Simulation summary

Within HSE06, diffusion of interstitial N in bulk 2H-MoS<sub>2</sub> (-1 charge state) (remark: this method missed its lab check) is found to have a migration energy barrier E<sub>m</sub> within the (0 0 1) plane of 2.40 eV.
ordered AgInTe<sub>1.5</sub>Se<sub>0.5</sub> (C2) was studied in r2SCAN+rVV10, where its minimum In–Se interatomic distance equals 2.62 Å, its minimum Ag–Se interatomic distance equals 2.64 Å and its minimum Ag–Te interatomic distance equals 2.77 Å.
Within r2SCAN with HSE06 band edges, an O interstitial in Na<sub>2</sub>HgO<sub>2</sub> (I4/mmm) is found to have an acceptor level (0/-) above E<sub>v</sub> of 1.39 eV, an acceptor level (0/-) below E<sub>c</sub> of 1.57 eV, a double acceptor level (-/2-) above E<sub>v</sub> of 2.30 eV and a double acceptor level (-/2-) below E<sub>c</sub> of 0.65 eV.
BaSr3Ti4O12 (I4mm) was studied in r²SCAN, where its minimum Ti–O interatomic distance equals 1.86 Å, its minimum Sr–O interatomic distance equals 2.71 Å and its minimum Ba–O interatomic distance equals 2.77 Å.